{"compound": "V_N in a TiN(111)/a-HfO2/TiN(111) stack with 5.2 extra O atoms per nm²", "system": "6-fold Ti-coordinated site in the electrode, 1.1 Å from interface 1, 8.6×10¹³ cm⁻²", "method": "DFT-HSE06", "remark": "one site in one model; includes a wider rearrangement of the stack; run without spin; only its sign was checked against measurements", "shift of the electron barrier (positive if the effective work function rises) [eV]": -0.03}
{"compound": "Al on Ta's site in a stack of amorphous HfO2 between TaN(001) electrodes with 4.8 more O per nm²", "system": "in the electrode's outer plane at interface 1, at a site bonded to 5 N + 1 O, 8.0×10¹³ per cm²", "method": "LAK", "remark": "one site in one model; only its sign was checked against measurements", "shift of the electron barrier (positive if the effective work function rises) [eV]": 0.01}